compound  symmetry  case  theory  remark  result
orthorhombic FeCoPdNi  Pmmm, #47  -  EAM (force field)  -  Voigt–Reuss–Hill shear modulus 52.62 GPa; VRH Young's modulus 141.8 GPa; isotropic Poisson ratio (VRH) 0.348
TaW3  R-3m  (0001) surface, 3.7 Å film  r²SCAN  -  calculated energy gap 0.00 eV
GaAlSb2  P3m1  neutral Sb-on-Ga antisite (site 3 of 3), 36-atom cell  PBE  doubtful  net magnetic moment of the simulation cell (spin only) 0.006 μB
trigonal ScCu2InO4  P-3m1, #164  neutral Cu_In, -1% biaxial strain in the (0001) plane, 32-atom supercell  optB88-vdW  -  net magnetic moment of the simulation cell (spin only) 1.994 μB; maximum spin magnetic moment on a single atom 0.740 μB
MgCu2ZrC2  P4/mmm  neutral Cu vacancy, 24-atom cell  LDA  -  density of electronic states g(E) within roughly 0.4 eV on either side of the Fermi level 0.478 states/eV per atom
orthorhombic LaTh3Zn2  Fmm2, #42  -  r²SCAN  -  cell parameter a 5.438 Å; lattice constant b 10.93 Å; c 10.99 Å; calculated density 9.822 g/cm3; ⟨dNN⟩ 3.047 Å; shortest interatomic distance 2.719 Å
monoclinic TiSnS4  C2/m, #12  Ga_Ti, 25% Ga-doped  r²SCAN+rVV10  doubtful  density of electronic states g(E) within roughly 0.4 eV on either side of the Fermi level 0.260 states/eV per atom
ZrRuO4  I41md  -  PBEsol  -  volume 11.5 Å³ per atom
orthorhombic ordered Sn0.5Si0.5O2  Cmmm, #65  (010) surface plane, film thickness 12.9 Å  HSE06  -  conduction band minimum below the vacuum level 5.31 eV
C49-titanium disilicide  -  (001) surface plane, film thickness 5.3 Å  r²SCAN  -  ⟨dNN⟩ 2.476 Å; slab thickness between the outermost nuclei 3.773 Å; shortest interatomic distance 2.352 Å
PbSnSe2Te  R3m  sheet, 1 layer  LDA  -  density of electronic states g(E) within roughly 0.2 eV on either side of the Fermi level 0.461 states/eV per atom
V2H  I41/amd  -  LAK  -  density of electronic states g(E) within roughly 0.4 eV on either side of the Fermi level 0.643 states/eV per atom